* Ac1 Ce2 Na3 S6 [C2/m, no. 12]: r²SCAN+rVV10 ⟨V_Bader⟩(Na) 9.7 Å3, ⟨V_Bader⟩(Ce) 20.4 Å3, ⟨V_Bader⟩(Ac) 24.4 Å3, ⟨V_Bader⟩(S) 34.9 Å3
* Ca4 Ge1 Zn3 [R3̄m, no. 166]: r2SCAN meta-GGA ⟨V_Bader⟩(Ca) 15.0 Å3, ⟨V_Bader⟩(Zn) 31.3 Å3, ⟨V_Bader⟩(Ge) 38.6 Å3
* Ba2 Mg3 Pd2 [C2/m, no. 12]: r2SCAN meta-GGA ⟨V_Bader⟩(Ba) 31.5 Å3, ⟨V_Bader⟩(Mg) 14.2 Å3, ⟨V_Bader⟩(Pd) 43.0 Å3
* Nb1 Rh1 Ta2 [P4/mmm, no. 123]: r2SCAN meta-GGA ⟨V_Bader⟩(Ta) 16.1 Å3, ⟨V_Bader⟩(Nb) 16.0 Å3, ⟨V_Bader⟩(Rh) 19.2 Å3
* Ag1 F5 Pt1 [C2/c, no. 15]: r2SCAN meta-GGA ⟨V_Bader⟩(Ag) 18.7 Å3, ⟨V_Bader⟩(Pt) 13.0 Å3, ⟨V_Bader⟩(F) 14.7 Å3
* ordered Sr₃.₅Ca₀.₅PdO₆ [R32, no. 155]: r2SCAN meta-GGA ⟨V_Bader⟩(Sr) 16.4 Å3, ⟨V_Bader⟩(Ca) 11.9 Å3, ⟨V_Bader⟩(Pd) 10.8 Å3, ⟨V_Bader⟩(O) 14.2 Å3
* Cs2 Se8 Sn3 Zn1 [P2₁2₁2₁, no. 19]: r²SCAN+rVV10 ⟨V_Bader⟩(Cs) 40.1 Å3, ⟨V_Bader⟩(Zn) 14.9 Å3, ⟨V_Bader⟩(Sn) 20.5 Å3, ⟨V_Bader⟩(Se) 37.1 Å3
* rock salt CsF [Fm3̄m, no. 225]: r2SCAN meta-GGA ⟨V_Bader⟩(Cs) 36.1 Å3, ⟨V_Bader⟩(F) 18.1 Å3
* Cu1 F2 Na1 [R3̄m, no. 166]: r2SCAN meta-GGA ⟨V_Bader⟩(Na) 7.5 Å3, ⟨V_Bader⟩(Cu) 17.8 Å3, ⟨V_Bader⟩(F) 15.1 Å3
* Mg1 O8 Tc2 [P3̄m1, no. 164]: r²SCAN+rVV10 ⟨V_Bader⟩(Mg) 4.6 Å3, ⟨V_Bader⟩(Tc) 10.8 Å3, ⟨V_Bader⟩(O) 17.4 Å3
* Ag9 La11 Pd4 [Cmmm, no. 65]: r2SCAN meta-GGA ⟨V_Bader⟩(La) 24.0 Å3, ⟨V_Bader⟩(Pd) 24.8 Å3, ⟨V_Bader⟩(Ag) 29.0 Å3
* ordered Sc₃GeTe₀.₅S₁.₅ [C2/m, no. 12]: r2SCAN meta-GGA ⟨V_Bader⟩(Sc) 11.3 Å3, ⟨V_Bader⟩(Ge) 30.1 Å3, ⟨V_Bader⟩(Te) 33.8 Å3, ⟨V_Bader⟩(S) 26.7 Å3